Calculated properties

hexagonal La2O3 (P-3m1), Al on La's site next to Ge on La's site, charge -3, at a 4-fold site of O, C1 symmetry, local vibrational mode: the 3rd highest of 4
functional: r²SCAN
remark: its lab check passed, but had no case like this
harmonic frequency: 665 cm-1

pristine Cu(111), N atom (in C2H6N; bonded to 2 C, and to 2 Cu of the surface) of reacted Sn(NMe2)4 (split into C6H18N3Sn (on Cu) and C2H6N (on Cu)), adsorption density 0.67 nm⁻²
functional: RPBE ΔSCF on r2SCAN+rVV10 geometries
remark: its lab check passed, but had no case like this; other products may be lower
binding energy of the N 1s photoemission line (zero at the Fermi level, calibrated using one measured line): 397.70 eV

gas-phase dissociative ionization e⁻ + WMe5 → WMe4 + CH3⁺ + 2 e⁻
functional: CCSD(T)//ωB97X-D3(BJ)
remark: not checked against measurements
minimum energy thermochemically required for the reaction at 0 K: 11.60 eV

In-Zn-O in the amorphous phase (In:Zn at. ratio 1:1), O atom (neighbours Zn at 1.87 Å (which has 3 O), Zn at 1.94 Å (4 O), Zn at 2.03 Å (4 O), Zn at 2.14 Å (4 O); 2.28 Å from the defect) at an O vacancy (charge +2; the missing O was bonded to 1 In and 2 Zn; nearest metals Zn at 2.1 Å, Zn at 2.1 Å, In at 2.5 Å, In at 3.4 Å and Zn at 3.5 Å)
functional: r2SCAN with a full core hole
remark: such values missed their lab check; a learned potential made the glass
shift in the O K-edge absorption threshold with respect to the same atom without the defect: -0.19 eV
change in oxygen K-edge X-ray absorption centroid energy from that of the same atom without the defect: -0.05 eV

a single Al adatom on bare WC(0001), ending in W
functional: transition-state theory on RPBE with r2SCAN+rVV10's prefactor
remark: the same calculation in r2SCAN+rVV10 missed its lab check on barriers
k$_{hop}$ per path along the easiest direction (T = 25 °C): 2.1e+10 s⁻¹
k$_{hop}$ per path along the easiest direction (T = 100 °C): 5.8e+10 s⁻¹

aqueous reaction of OH⁻ and N(CH$_3$)$_4$⁺ with Si(NHSiH$_3$)(OH)$_2$-NHSiH$_3$ (a model cluster for Si3N4) that breaks the Si–N bond, 3 more waters included explicitly, 1 mol dm⁻³ etchant with its components already associated, proceeds associatively
functional: r2SCAN-D4/SMD//B3LYP-D4
remark: this method missed its lab check; ωB97M-V's Si-N barriers are far below those from measured etch rates
ΔG‡ at 25 °C (maximum rise in G from the reactants or any prior minimum): 56.4 kJ/mol
common logarithm of the transition-state theory (TST) rate per bond per second with 1 molar pre-associated etchant at 25 °C: 2.9

one oxygen atom introduced into the amorphous TiSi structure, single cell, lowest-energy site, Ti neighbors at 1.99, 2.01, 2.01 and 2.03 Å
functional: r²SCAN
remark: a most stable site has a host atom moved to another place, and a lower one may have been missed; a learned potential made the glass
net Bader charge of the oxygen atom: -1.33 e
approx. partial volume V_O: 5.5 Å³
maximum host-atom displacement (Si atom): 1.77 Å

amorphous mixed oxide of indium, gallium and zinc in the atomic proportions 10:1:1, Zn atom (bonded to 4 O; 3.95 Å from the defect) at interstitial H (charge -1; as H on metal; nearest metals In at 1.8 Å, In at 2.8 Å, Zn at 2.9 Å, Ga at 3.2 Å and In at 3.2 Å)
functional: r²SCAN
remark: not checked against measurements; a learned potential made the glass; usually not the lowest form at this charge; includes a lasting rearrangement of the glass; without the cell's charged background, about 0.2 eV higher per unit of positive charge; with the core hole its sign may differ
initial-state Zn 1s core-level binding energy shift relative to the Zn average in the defect-free film: -0.09 eV
initial-state Zn 1s core-level shift (CLS) from the same atom's binding energy in the pristine structure: -0.02 eV

step IrF$_6$* + Zn* → IrF$_5$* + ZnF* on Ir(111) with a preadsorbed Zn coverage of 15.5 nm⁻², supercell area of 1.03 nm²
functional: r2SCAN+rVV10//rev-vdW-DF2
remark: the same calculation in rev-vdW-DF2 missed its lab check on clean surfaces' barriers; the path may rise further; a lower minimum lies just before the saddle; only an estimate, as no saddle converged; further bonds break past the saddle; the top lies below the separated reactants or products
activation energy relative to the separately adsorbed reactants: -0.13 eV

amorphous mixed oxide of indium, gallium and zinc in the atomic proportions 4:1:1, O atom (bonded to 3 In and 1 Ga; 2.57 Å from the defect) at interstitial H (charge -1; as H on metal; nearest metals Ga at 1.6 Å, In at 2.8 Å, In at 3.1 Å, In at 3.3 Å and Ga at 3.3 Å)
functional: r²SCAN
remark: not checked against measurements; a learned potential made the glass; usually not the lowest form at this charge; without the cell's charged background, about 0.2 eV higher per unit of positive charge; with the core hole its sign may differ
initial-state O 1s core-level binding energy shift relative to the O average in the defect-free film: -0.35 eV
initial-state O 1s core-level shift (CLS) from the same atom's binding energy in the pristine structure: -0.60 eV

gas-phase protolysis Sc(Me-amd)3 + HCl → Sc(Me-amd)2Cl + HMe-amd, HMe-amd: N,N'-dimethylacetamidine, Me-amd: N,N'-dimethylacetamidinate
functional: r2SCAN-D4//ωB97X-D3(BJ)
remark: the same calculation in ωB97M-V missed its lab check on transition metals' reaction enthalpies
H(products) − H(reactants) at 298 K: -48.5 kJ/mol

beta-trisilicon tetranitride, nearest-neighbor Si$_\text{N}$–Mg$_\text{Si}$ pair, 3-fold Si-coordinated N site, mean distance 1.73 Å, total magnetic moment 1 μB for q = 0 and 0 μB for q = -1, metastable configuration for q = -1
functional: DD-r2SCAN
remark: such values missed their lab check
lattice relaxation energy in charge state 0, starting from the relaxed structure of charge state -1: 0.91 eV
Huang–Rhys factor in charge state 0, starting from the geometry of charge state -1: 17
effective phonon energy ħΩ in charge state 0, along the 0/-1 configuration coordinate: 44 meV
lattice relaxation energy in charge state -1, starting from the relaxed structure of charge state 0: 0.90 eV
Huang–Rhys factor in charge state -1, starting from the geometry of charge state 0: 17
effective phonon energy ħΩ in charge state -1, along the 0/-1 configuration coordinate: 45 meV

CH* -> C* + H* on Al-terminated NiAl(100)
functional: harmonic transition-state theory on r2SCAN+rVV10//rev-vdW-DF2
remark: the same calculation in rev-vdW-DF2 missed its lab check on barriers
log10 of the rate constant of the forward reaction in s⁻¹ at 200 °C: -1.2
log10 of the rate constant of the forward reaction in s⁻¹ at 300 °C: 1.3
log10 of the rate constant of the forward reaction in s⁻¹ at 400 °C: 3.1
log10 of the reverse reaction rate per site in s⁻¹ at unit coverages and 300 °C: -1.4

wurtzite-type GaN with magnesium substituted on 8.33% and tantalum on 4.17% of the cation sites, stress-free, one Ga$_{42}$Mg$_4$Ta$_2$N$_{48}$ SQS, homogeneous ferroelectric reversal along the path through the layered-hexagonal nonpolar reference
functional: r2SCAN+rVV10
remark: not checked against measurements
ΔE$_{sw}$ (switching barrier): 391.1 meV per formula unit
energy of the polarization-reversed state with respect to the starting state, for a fixed dopant arrangement: 3.3 meV per formula unit
½ΔP on switching, c-axis component: 130.8 μC cm⁻²

In-Ga-O in the amorphous phase (In:Ga at. ratio 1:5), O atom (bonded to 1 In and 2 Ga; 2.38 Å from the defect) at an O vacancy holding one H (charge +1; as H on metal; the missing O was bonded to 4 Ga; nearest metals Ga at 1.9 Å, Ga at 2.1 Å, Ga at 2.5 Å, Ga at 2.7 Å and Ga at 3.0 Å)
functional: LAK on r2SCAN geometries
remark: such values missed their lab check; a learned potential made the glass; the structure isn't a minimum in HSE06; includes a lasting rearrangement of the glass
C_Q(¹⁷O): 3.97 MHz

Ga-Zn-O in the amorphous phase (Ga:Zn at. ratio 5:1), Ga atom (bonded to 5 O; 2.29 Å from the defect) at interstitial H (charge -1; as a hydroxyl; nearest metals Ga at 2.3 Å, Ga at 2.6 Å, Ga at 2.7 Å, Zn at 3.0 Å and Ga at 3.2 Å)
functional: LAK on r2SCAN geometries
remark: such values missed their lab check; a learned potential made the glass; metals trap two of the electrons; includes a lasting rearrangement of the glass
C_Q(⁷¹Ga): 9.9 MHz

elementary step *CH$_3$CH(CH$_3$)NCHCH → *CH$_3$CH(CH$_2$)NCHCH + *H on the Ni/Si-terminated (010) facet of NiSi in the cell setting with b < a < c
functional: optB88-vdW//rev-vdW-DF2
remark: not checked against measurements
Δ$_r$E for separately adsorbed species: -0.45 eV

amorphous mixed oxide of indium, gallium and zinc in the atomic proportions 1:4:1, O atom (bonded to 3 Ga and 1 Zn; to 2 Ga and 1 Zn without the defect; 3.34 Å from the defect) at interstitial H (charge -1; as a hydroxyl; nearest metals Ga at 2.5 Å, Zn at 2.5 Å, Ga at 2.5 Å, Ga at 2.5 Å and Ga at 2.7 Å)
functional: r²SCAN
remark: not checked against measurements; a learned potential made the glass; metals trap two of the electrons, and in HSE06 such forms are almost never as stable as charge +1; includes a lasting rearrangement of the glass; without the cell's charged background, about 0.2 eV higher per unit of positive charge; with the core hole its sign may differ
initial-state O 1s core-level binding energy shift relative to the O average in the defect-free film: 0.13 eV
initial-state O 1s core-level shift (CLS) from the same atom's binding energy in the pristine structure: -0.46 eV

wurtzite AlN (P63mc), Sc on Al's site next to Ti on Al's site, charge +1, atom: N with 1 Ti at 1.90 Å, 2 Al at 1.90 Å and 1 Sc at 2.08 Å, 1.9 Å from the defect
functional: HSE06 ΔSCF on r2SCAN geometries
remark: such values missed their lab check
N 1s binding energy shift with respect to the pristine bulk: 0.61 eV

In-Zn-O in the amorphous phase (In:Zn at. ratio 1:2), O atom (neighbours Zn at 1.98 Å (which has 4 O), Zn at 1.99 Å (4 O), Zn at 2.02 Å (4 O), In at 2.15 Å (5 O)), pristine, quenched model 4, 1 eV broadening, energies calibrated against the measured ZnO peak
functional: r2SCAN with half a core hole
remark: not checked against measurements; a learned potential made the glass
cross-section at the top of the only O K-edge NEXAFS peak: 1.16 Mb

tetragonal (P42/nmc) Hf0.5Zr0.5O2 with N on 3.12% of the anion sites and compensating vacancies on 1.56% of the O sites, clamped to the polar phase's (111) plane at 0% biaxial strain, in its own lowest orientation, one quasi-random Hf16Zr16O61N2 cell
functional: GGA-PBEsol
remark: the same calculation in r2SCAN+rVV10 missed its lab check
ΔE relative to the polar Pca2_1 film: 28.9 meV per formula unit

HCHO adsorbate on an ε-TaN(10-11) slab with N termination
functional: rev-vdW-DF2
shortest interfacial C–Ta bond, adsorbate C to surface Ta: 2.24 Å
shortest interfacial O–Ta bond, adsorbate O to surface Ta: 2.07 Å
C–H bond length in the adsorbate: 1.10 Å
C–O bond length in the adsorbate: 1.44 Å

Hf-substituted anatase TiO$_2$ (I41/amd) ([Hf] = 1.8×10²¹ cm⁻³, 6.25% of Ti sites), neutral dopants on a regular lattice, r2SCAN cell of the dopant-free crystal, SOC off
functional: TASK on r2SCAN geometries
remark: not checked against measurements
doping-induced valence band edge shift (aligned at the host cores): -0.016 eV
unfolded spectral weight of the valence band maximum: 99 %
hafnium character of the valence band edge: 0.4 %
CBM energy of the doped crystal relative to the pristine CBM, after alignment at the host cores: 0.043 eV
retained spectral weight at the conduction band minimum (CBM): 92 %
Hf contribution to the conduction band minimum: 0.5 %

In-Ga-O in the amorphous phase (In:Ga at. ratio 2:1), In atom (bonded to 6 O; 2.82 Å from the defect) at interstitial H (charge -1; as a hydroxyl; nearest metals Ga at 2.6 Å, In at 2.7 Å, In at 2.7 Å, In at 2.8 Å and Ga at 3.0 Å)
functional: r²SCAN
remark: not checked against measurements; a learned potential made the glass; it may ionize in a larger cell; metals trap two of the electrons, and in HSE06 such forms are almost never as stable as charge +1; without the cell's charged background, about 0.2 eV higher per unit of positive charge; with the core hole its sign may differ
initial-state In 1s core-level binding energy shift relative to the In average in the defect-free film: -0.02 eV
initial-state In 1s core-level shift (CLS) from the same atom's binding energy in the pristine structure: 0.40 eV